Computed values

Calculations on Sn₃GeTe₄ in R3m, rhombohedral with HSE06 + spin-orbit coupling yield an a-axis Seebeck coefficient αa (undoped, T = 300 K) of 28 μV K⁻¹, an a-axis Seebeck coefficient αa (undoped, T = 600 K) of 72 μV K⁻¹, an a-axis Seebeck coefficient αa (undoped, T = 900 K) of 115 μV K⁻¹, an intrinsic Scc(300 K) of 107 μV K⁻¹, an intrinsic Scc(600 K) of 109 μV K⁻¹ and an intrinsic Scc(900 K) of 81 μV K⁻¹.
Calculations on beta-BaZn2As2 in I4/mmm with r2SCAN + spin-orbit coupling (remark: The undoped crystal's own electrons and holes change the coefficient by 10 μV/K or more up to 10¹⁹ per cm³ at 300 K, up to 10²⁰ at 600 K and up to 10²⁰ at 900 K, and the second set's often at heavier doping and lower temperature too. Those values, of which some even have their sign reversed, hang on the overlap, and on giving electrons and holes the same relaxation time. r2SCAN can close a real gap. HSE06 gives these bands a gap of 0.27 eV) yield an a-axis Seebeck coefficient αa (undoped, T = 300 K) of -124 μV K⁻¹, an a-axis Seebeck coefficient αa (undoped, T = 600 K) of -121 μV K⁻¹, an a-axis Seebeck coefficient αa (undoped, T = 900 K) of -103 μV K⁻¹, an intrinsic Scc(300 K) of 172 μV K⁻¹, an intrinsic Scc(600 K) of 162 μV K⁻¹ and an intrinsic Scc(900 K) of 146 μV K⁻¹.